Relaxed structures from a DFT study of N on O's site near the interface of SiO2 on the polar faces of Al0.25Ga0.75N

They can include metastable forms and reference structures, such as a clean host or a free molecule. Learned potentials proposed many of the starting structures, and made any amorphous part.

A periodic cell (Al40Ga118H12N151O145Si66, charge +2, net moment 1 μB), relaxed in HSE06:
532
Lattice="11.0371 11.4701 0 -11.9201 11.4701 0 0.8757 -0.6175 24.9292" pbc="T T T"
N 2.298 8.852 0.434
N -3.437 18.568 0.422
N -2.982 7.174 0.491
N -9.162 8.833 0.451
N 4.608 11.044 0.579
N -6.855 11.066 0.598
N -2.074 4.141 0.668
N 3.296 5.738 0.678
N 0.155 6.452 0.683
N -6.051 7.929 0.696
N 5.438 7.906 0.66
N 7.76 10.275 0.72
N -2.486 15.621 0.728
N -5.665 16.34 0.736
N 5.804 16.351 0.741
N 2.87 17.176 0.72
N -0.248 17.904 0.715
N 1.028 3.386 0.822
N -0.727 9.566 0.843
N -1.173 21.01 0.796
N -1.115 1.094 0.874
N -3.694 10.321 0.855
N -10.033 11.883 0.852
N 1.428 11.886 0.864
N -1.557 12.606 0.928
N -4.689 13.374 0.88
N 6.779 13.368 0.899
N -7.79 14.163 0.948
N 0.604 14.858 0.864
N 3.7 14.151 0.953
Ga -3.444 5.397 1.247
Ga -1.193 7.713 1.238
Ga -7.374 9.297 1.231
Ga 4.069 9.288 1.231
Ga -1.601 19.159 1.214
Ga -0.329 4.699 1.32
Ga 1.899 7.038 1.263
Ga -4.255 8.506 1.316
Ga 7.25 8.465 1.263
Al -10.423 10.058 1.26
Al 1.04 10.07 1.292
Ga -8.179 12.307 1.333
Ga 3.278 12.323 1.329
Ga 1.514 18.504 1.285
Al 0.584 1.64 1.434
Ga -2.457 2.381 1.394
Ga 2.774 3.972 1.407
Al 5.006 6.143 1.388
Al 9.476 10.822 1.388
Al -1.995 10.851 1.448
Ga -5.127 11.544 1.367
Ga 6.341 11.551 1.365
Ga -2.906 13.841 1.45
Ga 2.364 15.437 1.436
Ga -0.719 16.171 1.388
Ga -3.879 16.835 1.351
Al 4.593 17.638 1.382
Al 0.144 13.124 1.47
Ga -6.02 14.605 1.524
Ga 5.469 14.644 1.518
N -3.44 5.443 3.232
N 1.973 7.011 3.236
N -1.203 7.719 3.208
N 7.17 8.466 3.202
N -7.37 9.226 3.222
N 4.113 9.213 3.2
N 1.106 9.98 3.197
N -1.649 19.176 3.185
N 0.655 21.446 3.176
N 0.618 1.635 3.293
N 2.805 3.999 3.335
N -0.308 4.689 3.262
N 5.01 6.205 3.263
N -4.316 8.482 3.258
N -2.032 10.794 3.314
N 9.429 10.775 3.257
N 6.335 11.538 3.288
N -5.146 11.558 3.308
N -8.196 12.322 3.288
N 3.287 12.315 3.284
N 0.184 13.111 3.326
N 8.541 13.864 3.331
N -0.744 16.158 3.308
N -3.887 16.904 3.274
N 4.571 17.684 3.278
N 1.538 18.479 3.258
N -2.945 13.872 3.371
N -6.014 14.672 3.416
N 5.471 14.67 3.42
N 2.373 15.462 3.363
Ga -1.14 20.965 3.842
Ga 1.022 3.43 3.93
Ga -2.083 4.203 3.916
Al 3.253 5.744 3.907
Ga 0.16 6.476 3.872
Ga -2.964 7.216 3.895
Al -6.052 7.985 3.871
Al 5.432 7.979 3.855
Al 2.381 8.752 3.882
Ga -0.697 9.496 3.868
Ga -3.817 10.269 3.925
Ga 7.663 10.258 3.908
Ga -6.905 11.017 3.928
Ga 4.573 11.013 3.923
Ga -9.978 11.792 3.868
Ga 1.507 11.793 3.888
Ga 9.88 12.577 3.912
Al -5.609 16.433 3.949
Al 5.885 16.443 3.926
Al 2.83 17.215 3.918
Ga -0.267 17.953 3.887
Ga -3.397 18.691 3.901
Al 1.944 20.23 3.882
Ga -1.591 12.584 3.95
Ga -4.712 13.334 3.989
Ga 6.777 13.338 3.962
Ga -7.81 14.122 3.951
Ga 3.686 14.121 3.957
Ga 0.602 14.899 3.964
Ga -2.513 15.665 3.961
N 3.234 5.753 5.799
N 0.189 6.448 5.837
N -2.953 7.242 5.841
N -6.062 8.024 5.776
N 5.421 8.021 5.757
N 2.409 8.735 5.798
N -0.7 9.509 5.808
N -9.984 11.806 5.807
N 1.499 11.806 5.822
N 9.877 12.57 5.84
N -5.596 16.44 5.824
N 5.887 16.44 5.814
N 2.795 17.223 5.813
N -0.254 17.922 5.848
N -3.396 18.714 5.838
N 1.962 20.208 5.802
N -1.148 20.977 5.785
N 0.995 3.438 5.856
N -2.035 4.207 5.856
N -3.853 10.307 5.874
N 7.624 10.298 5.852
N -6.88 11.007 5.883
N 4.6 11.001 5.873
N -1.598 12.58 5.873
N -4.729 13.308 5.911
N 6.753 13.3 5.889
N -7.809 14.118 5.88
N 3.675 14.113 5.886
N 0.557 14.91 5.884
N -2.476 15.682 5.887
Al -0.294 4.691 6.444
Al 1.928 6.979 6.418
Al 4.146 9.247 6.447
Ga 9.433 10.774 6.441
Ga 8.544 13.86 6.447
Al 1.491 18.452 6.424
Ga 0.612 21.498 6.447
Ga 0.614 1.617 6.46
Ga 2.776 3.956 6.454
Ga -3.395 5.459 6.514
Ga 5.008 6.246 6.505
Ga -1.174 7.74 6.459
Ga -4.302 8.503 6.498
Ga 7.176 8.502 6.498
Al -7.335 9.251 6.45
Ga 1.058 10.027 6.458
Ga -2.045 10.775 6.456
Al -5.154 11.552 6.491
Al 6.327 11.551 6.478
Ga -8.225 12.307 6.477
Ga 3.259 12.306 6.484
Ga 0.179 13.089 6.484
Ga -2.937 13.861 6.473
Ga -6.028 14.652 6.5
Ga 5.46 14.653 6.487
Ga 2.344 15.427 6.464
Al -0.73 16.165 6.465
Ga -3.84 16.932 6.527
Ga 4.574 17.715 6.505
Ga -1.614 19.214 6.461
N -0.293 4.664 8.324
N 1.933 6.96 8.314
N -0.734 16.136 8.341
N 1.49 18.43 8.32
N 0.648 1.575 8.399
N 2.81 3.918 8.382
N -1.199 7.768 8.399
N -7.3 9.23 8.359
N 4.181 9.227 8.355
N 1.07 10.09 8.416
N -2.037 10.763 8.385
N 9.44 10.762 8.37
N -5.159 11.575 8.38
N 6.321 11.572 8.368
N -8.25 12.353 8.426
N 3.234 12.35 8.43
N 0.211 13.045 8.419
N -2.942 13.853 8.383
N 8.538 13.85 8.361
N -6.056 14.696 8.443
N 5.427 14.694 8.434
N 2.372 15.387 8.392
N -1.642 19.24 8.4
N 0.623 21.56 8.406
N -3.44 5.44 8.46
N 5.061 6.245 8.489
N -4.342 8.479 8.456
N 7.135 8.479 8.452
N -3.884 16.913 8.469
N 4.622 17.714 8.491
Ga 0.12 6.459 8.933
Ga 2.385 8.756 8.915
Al -7.806 14.144 8.94
Al 3.679 14.143 8.94
Ga -0.32 17.933 8.941
Ga 1.941 20.23 8.913
Ga 1.031 3.387 9.028
Ga -2.06 4.161 9.009
Ga 3.275 5.682 9.029
Ga -3.818 10.279 9.003
Ga 7.661 10.28 8.998
Ga -6.918 11.038 9.023
Ga 4.565 11.037 9.023
Al -9.967 11.835 9.037
Al 1.517 11.835 9.049
Ga -1.609 12.567 8.978
Ga 9.868 12.567 8.964
Ga -4.713 13.376 9.029
Ga 6.769 13.376 9.016
Ga 0.594 14.858 9.042
Ga -2.502 15.634 9.025
Ga 2.838 17.154 9.031
Ga -2.963 7.236 9.101
Al -6.054 8.007 9.148
Al 5.424 8.006 9.15
Ga -0.699 9.533 9.077
Al -5.6 16.42 9.139
Al 5.882 16.419 9.133
Ga -3.404 18.709 9.106
Ga -1.141 21.007 9.075
N 2.361 8.685 10.849
N -7.834 14.193 10.775
N 3.648 14.192 10.773
N 1.918 20.157 10.846
N -2.044 4.103 10.917
N 0.158 6.485 10.852
N -3.783 10.291 10.916
N 7.697 10.29 10.91
N -1.62 12.584 10.875
N 9.858 12.583 10.862
N -2.487 15.576 10.932
N -0.285 17.958 10.86
N 0.991 3.306 10.969
N 3.204 5.721 11.008
N -2.943 7.24 11.037
N -6.949 11.022 11.009
N 4.533 11.02 11.007
N -9.932 11.854 10.983
N 1.552 11.854 10.995
N -4.667 13.383 10.971
N 6.814 13.382 10.961
N 0.551 14.778 10.983
N 2.763 17.192 11.01
N -3.384 18.712 11.04
N -6.134 8.08 11.133
N 5.345 8.078 11.134
N -0.649 9.578 11.071
N -5.605 16.4 11.094
N 5.874 16.4 11.091
N -1.091 21.049 11.068
Al 1.875 6.95 11.176
Al 1.436 18.423 11.175
Al 0.547 1.537 11.542
Ga -0.282 4.67 11.514
Ga -2.045 10.829 11.544
Ga 9.435 10.832 11.54
Ga -5.126 11.581 11.517
Ga 6.355 11.581 11.511
Ga -8.126 12.465 11.479
Ga 3.361 12.466 11.491
Al -2.898 13.837 11.549
Al 8.583 13.837 11.539
Ga -0.722 16.143 11.525
Ga 2.746 3.888 11.644
Al -7.537 9.333 11.65
Ga -10.301 10.049 11.57
Ga 1.177 10.047 11.566
Al 0.107 13.007 11.555
Ga 5.381 14.55 11.575
Ga -6.101 14.55 11.582
Ga 2.31 15.36 11.646
Ga -3.316 5.405 11.656
Ga -1.146 7.734 11.731
Ga -4.259 8.54 11.678
Ga 7.22 8.542 11.679
Al 3.944 9.332 11.655
Ga -3.759 16.878 11.666
Ga -1.587 19.208 11.735
Ga 4.974 6.216 11.794
Ga 4.534 17.689 11.792
O -6.839 13.483 13.04
O 4.634 13.473 13.035
O -8.81 9.733 13.103
O 2.696 9.725 13.11
O 0.237 0.943 13.156
H 2.794 3.777 13.168
O -0.097 5.152 13.246
H -0.933 7.847 13.249
O -0.208 12.409 13.166
O -2.603 13.605 13.238
O 8.88 13.606 13.228
H 2.366 15.248 13.168
O -4.989 11.393 13.284
O 6.496 11.403 13.279
O -0.543 16.628 13.257
H -1.381 19.327 13.254
O -2.782 5.257 13.37
O -3.948 8.916 13.443
O 7.529 8.924 13.443
O -3.229 16.745 13.382
O 4.984 6.061 13.62
O 4.536 17.548 13.618
O -2.399 11.042 13.715
O 9.086 11.046 13.706
Si -1.622 12.551 13.944
Si 9.862 12.556 13.938
Si -3.981 10.407 14.029
Si 7.503 10.416 14.024
Si -1.395 5.241 14.181
Si -1.841 16.718 14.191
Si 4.763 13.758 14.646
O 3.287 7.703 14.656
Si -8.486 9.291 14.687
Si 3.018 9.282 14.693
Si -6.709 13.759 14.651
O 2.826 19.183 14.652
O -5.538 14.902 14.793
O 5.931 14.904 14.781
O -7.109 10.075 14.916
O 4.396 10.06 14.929
Si 4.148 6.359 14.963
Si 3.696 17.842 14.959
O -1.311 4.002 15.208
O 3.005 5.23 15.224
O -1.387 6.549 15.171
O -8.179 14.192 15.168
O 3.293 14.193 15.162
O -1.762 15.477 15.218
O 2.557 16.706 15.213
O -1.826 18.025 15.187
O -0.842 1.461 15.471
O -4.559 10.473 15.549
O 6.936 10.491 15.548
O -1.289 12.931 15.476
O -6.293 12.499 15.558
O 5.179 12.5 15.557
O 1.162 3.234 15.679
O 0.713 14.707 15.658
Si 2.689 3.759 15.819
O -9.61 9.56 15.823
O 1.901 9.551 15.834
Si -6.1 10.928 15.843
Si 5.392 10.934 15.849
Si 2.239 15.234 15.804
O -3.732 5.601 15.897
O -4.158 17.058 15.925
Si -0.404 2.953 15.995
Si -0.848 14.424 15.993
Si -4.791 15.544 16.086
Si 6.673 15.559 16.072
O -6.438 6.581 16.328
O 5.057 6.564 16.332
Si -2.532 6.672 16.285
Si -2.966 18.14 16.305
O -2.825 8.271 16.521
O 8.638 8.264 16.547
O -0.534 9.643 16.675
O -3.774 14.479 16.748
O 7.695 14.497 16.734
O -1.012 21.141 16.673
Si 0.994 9.396 17.182
O -5.977 15.735 17.179
O 5.483 15.75 17.16
Si 0.518 20.878 17.17
O -6.568 10.577 17.343
O 2.952 3.832 17.391
Si -1.991 9.388 17.359
Si 9.462 9.399 17.37
O 4.934 10.588 17.355
O 2.487 15.307 17.378
O -0.852 3.059 17.561
O -2.849 10.741 17.634
O -1.283 14.526 17.564
Si 5.598 5.765 17.669
O -2.022 6.188 17.744
O 8.591 10.741 17.655
Si 5.138 17.248 17.665
O -2.446 17.663 17.768
O 0.62 19.424 17.929
O 1.127 7.956 17.962
Si -2.406 2.984 18.063
Si -2.833 14.433 18.072
O -10.052 10.545 18.249
O 1.456 10.544 18.253
O -4.571 6.286 18.501
O 6.924 6.278 18.512
O 4.397 5.655 18.735
Si 2.664 16.113 18.739
O 3.923 17.133 18.717
Si 3.139 4.631 18.754
Si -3.058 5.784 18.921
O -1.6 8.909 18.861
Si -6.526 11.017 18.891
Si 4.943 11.033 18.901
O -3.022 13.061 18.88
O 8.439 13.078 18.866
Si -3.489 17.239 18.927
O -2.053 20.401 18.877
O 1.851 5.565 19.038
Si -3.431 11.511 18.957
Si 8.026 11.538 18.967
O 1.359 17.034 19.016
O -2.896 4.174 19.061
O -7.419 12.36 19.104
O 4.033 12.365 19.105
O -3.318 15.631 19.073
O -5.004 11.405 19.175
O 6.457 11.431 19.215
Si 1.407 7.088 19.326
Si 0.926 18.564 19.292
O 3.415 3.437 19.796
O -7.01 9.736 19.783
O 4.476 9.743 19.799
Si -10.22 11.105 19.771
Si 1.255 11.103 19.769
O 2.935 14.918 19.782
O 2.115 1.185 19.968
O 1.643 12.661 19.957
Si 3.122 13.343 20.04
O 2.156 19.303 20.027
O 2.618 7.832 20.111
Si -8.32 13.33 20.052
Si -1.52 9.839 20.191
Si 9.947 9.875 20.196
O -0.263 10.843 20.21
O 11.215 10.858 20.228
O -2.57 6.49 20.288
O 0.108 6.912 20.3
O -2.799 10.802 20.272
O 8.669 10.837 20.287
O -3.025 17.936 20.318
O -0.363 18.426 20.304
Si -8.189 9.12 20.709
Si 3.301 9.147 20.745
O -9.302 10.287 20.817
O 2.185 10.308 20.832
Si -1.298 7.131 21.055
Si -1.771 18.644 21.052
O -1.456 8.719 21.333
O -1.97 20.22 21.346
O -7.551 13.377 21.476
O 3.869 13.386 21.473
O -6.096 11.227 22.102
O 5.3 11.226 22.095
O -7.802 8.671 22.232
O 3.726 8.744 22.301
O -1.374 6.469 22.572
Si -6.662 12.635 22.565
Si 4.753 12.664 22.572
O -1.863 18.061 22.606
O 5.355 4.269 23.195
O 1.582 7.348 23.221
O -5.318 8.638 23.182
N 6.694 8.701 23.244
O 8.024 8.664 23.209
O 4.951 15.701 23.202
O 1.16 18.789 23.247
O 0.013 4.283 23.283
O 2.762 4.799 23.287
O -5.451 13.442 23.33
O -0.432 15.845 23.306
O 2.356 16.141 23.346
O -4.499 17.662 23.335
O -1.237 1.911 23.354
O -2.691 4.074 23.368
O -4.068 6.259 23.409
O 5.942 13.416 23.373
O -1.737 13.455 23.389
O 1.563 0.836 23.47
O 4.737 6.688 23.479
O 10.233 10.333 23.505
Ga -5.455 10.371 23.543
O 1.072 12.384 23.526
O -3.015 15.79 23.49
Si 2.316 19.845 23.549
O -2.744 8.339 23.584
Si 2.69 8.432 23.553
O -1.156 10.369 23.619
Ga 5.97 10.524 23.584
O -3.717 10.925 23.607
O 7.686 11.183 23.639
O 4.237 18.095 23.56
Ga 1.169 5.612 23.652
Si -2.517 6.756 23.683
O -9.428 9.853 23.681
O 1.974 9.895 23.66
O 3.652 12.146 23.722
O -7.775 12.153 23.719
Ga 6.59 15.184 23.719
Ga 0.848 17.063 23.706
Si -2.907 17.489 23.661
Ga -0.178 0.568 23.829
Si -1.256 3.453 23.779
Si 4.196 5.142 23.815
Ga -4.988 15.158 23.793
Si 3.799 16.548 23.85
Si 6.219 7.124 23.867
Si -5.317 7.236 23.852
Si 8.742 10.057 23.935
Ga -0.672 12.074 23.883
Si -1.589 14.948 23.887
Si -2.618 9.861 24.017
Si -9.171 11.409 24.024
Si 2.244 11.441 24.038
H 1.923 2.75 24.728
H -0.327 20.46 24.704
H 0.092 9.049 24.754
H -3.841 12.703 24.787
H 7.613 12.72 24.805
H 1.512 14.224 24.77
H -6.851 13.544 24.865
H 4.683 13.571 24.87
